DFT-LDA predicts that a (11-20)-oriented surface of Mg2SeTe (space group R3m) (10.9 Å thick film) has a VBM depth below vacuum of 5.91 eV. mBEEF predicts that the (010) surface of KAuCl2 (space group C2/m) (14.8 Å film) has a VBM depth below vacuum of 6.41 eV. vdW-DF2 gives a neutral Br vacancy in a sheet of BrHIY (calculated in a cell of 36 atoms) (remark: doubtful) a VBM depth below vacuum of 4.41 eV. r2SCAN meta-GGA predicts that the (010) surface of Li2NbO3 (space group C2/m) (4.4 Å film) has a VBM depth below vacuum of 4.96 eV. optB88-vdW gives a (11-20)-oriented surface of AgSe2Y (space group P-3m1) (16.1 Å thick film) a VBM depth below vacuum of 5.42 eV. HSE06 hybrid DFT gives a (110)-oriented surface of Cd2Se3Zn (space group Cmc2_1) (4.1 Å thick film) a VBM depth below vacuum of 6.53 eV. HSE06+D3 gives a sheet of AlIn2Se3 (space group P1) (2 layers) a VBM depth below vacuum of 6.21 eV. rVV10 predicts that a 2D slab of gallium sesquiselenide (Ga2Se3) (space group C2/m) (N = 2 layers) has a VBM depth below vacuum of 5.40 eV. rev-vdW-DF2 predicts that the (001) surface of pyrite-type GeN2 (space group Pa-3) (11.7 Å film) has a VBM depth below vacuum of 5.35 eV. r2SCAN+rVV10 predicts that a (100)-oriented surface of magnesium titanium trioxide (MgTiO3) (space group P-1) (5.0 Å thick film) has a VBM depth below vacuum of 6.11 eV. HSE06 hybrid DFT predicts that a (110)-oriented surface of NiRuSb2Ti2 (space group I-42d) (10.6 Å thick film) has a VBM depth below vacuum of 4.49 eV. DFT-LDA predicts that a (010)-oriented surface of BiCaClO2 (space group P2_1/m) (8.2 Å thick film) has a VBM depth below vacuum of 6.26 eV. vdW-DF2 predicts that a (010)-oriented surface of HgSSeZn (space group Pm) (18.1 Å thick film) has a VBM depth below vacuum of 5.77 eV. r2SCAN meta-GGA predicts that the (010) surface of CuCdAlS3 (space group Cm) (5.7 Å film) has a VBM depth below vacuum of 5.31 eV. DFT-LDA predicts that a (001)-oriented surface of BrMnSbSe2 (space group Pnma) (12.7 Å thick film) (remark: not the ground state) has a VBM depth below vacuum of 4.74 eV. WC predicts that a (11-20)-oriented surface of BiBr6CsGe (space group P312) (14.5 Å thick film) has a VBM depth below vacuum of 6.39 eV. HSE06 hybrid DFT gives a (010)-oriented surface of BiLuO4 (space group C2/c) (16.4 Å thick film) a VBM depth below vacuum of 8.29 eV. r2SCAN+D3(BJ)-ATM predicts that the (001) surface of CuTa2O6 (space group P-1) (17.8 Å film) (remark: not the ground state) has a VBM depth below vacuum of 5.35 eV. HSE06 hybrid DFT gives the (11-20) surface of CuInS2 (space group R3m) (7.8 Å film) a VBM depth below vacuum of 5.48 eV. Experimentally, CuInS2 (I-42d) has an ionisation energy of 5.05 eV. GGA-PBEsol predicts that a (010)-oriented surface of potassium dititanate (K2Ti2O5) (space group C2/m) (3.8 Å thick film) has a VBM depth below vacuum of 4.69 eV. HISS predicts that Cr substituting for Mn in a sheet of CaMnCl4 (1 in 6) has a VBM depth below vacuum of 7.91 eV. r2SCAN+rVV10+SOC predicts that a 2D slab of In2Se3Zr (space group P2_1/m) (1 ML) has a VBM depth below vacuum of 4.40 eV. optB88-vdW gives a 2D slab of Re2SSe3 (space group P-1) (N = 3 layers) a VBM depth below vacuum of 5.40 eV. GGA-PBEsol gives a (100)-oriented surface of I5K2Mn (space group I4mm) (4.2 Å thick film) a VBM depth below vacuum of 5.52 eV. r2SCAN meta-GGA gives a neutral I vacancy (next to 3 Ge) in a sheet of Ge2I6Sr (calculated in a cell of 27 atoms) a VBM depth below vacuum of 4.68 eV. HSE12s+SOC gives a (010)-oriented surface of Cu2HgS3SeSi (space group Cm) (15.5 Å thick film) a VBM depth below vacuum of 6.50 eV. vdW-DF3-opt1 predicts that a (110)-oriented surface of PbSSe2Sn2 (space group I4/mmm) (14.8 Å thick film) has a VBM depth below vacuum of 4.10 eV. GGA-PBEsol gives a (001)-oriented surface of β-bismuth iron oxide (space group Pnma) (5.4 Å thick film) (remark: not the ground state) a VBM depth below vacuum of 3.70 eV. optPBE-vdW gives the (110) surface of Ag2HgGeS2Se2 (space group Fmm2) (14.4 Å film) a VBM depth below vacuum of 6.08 eV. HSE06 hybrid DFT predicts that a (110)-oriented surface of As2In3Sb (space group Cmc2_1) (4.3 Å thick film) has a VBM depth below vacuum of 5.57 eV. DFT-LDA gives a (110)-oriented surface of GaI5Rb4 (space group I4) (15.9 Å thick film) a VBM depth below vacuum of 4.56 eV. HSE06 hybrid DFT predicts that a (11-20)-oriented surface of Bi2O6Zn (space group P-31m) (10.9 Å thick film) has a VBM depth below vacuum of 8.86 eV.